Ni5GaAs (space group P4/mmm), on the lattice of Ni5MgAs by PBEsol → density of states within about 0.2 eV of the Fermi level 0.258 states/eV per atom
tetragonal Pd4Ag2ZnGa (space group P4/mmm, no. 123) by PBEsol → density of states within about 0.2 eV of the Fermi level 0.276 states/eV per atom, shear modulus (Hill average) 55.66 GPa, Young's modulus (Hill average) 149.7 GPa, elastic constant C11 226.6 GPa, elastic constant C12 111.0 GPa, elastic constant C13 144.1 GPa
In2GaP3 (space group Immm) by HSE06 → density of states within about 0.2 eV of the Fermi level 0.448 states/eV per atom
NbCuAl (space group Imma) by r2SCAN (remark: doubtful: two programs disagree under PBEsol) → density of states within about 0.2 eV of the Fermi level 0.485 states/eV per atom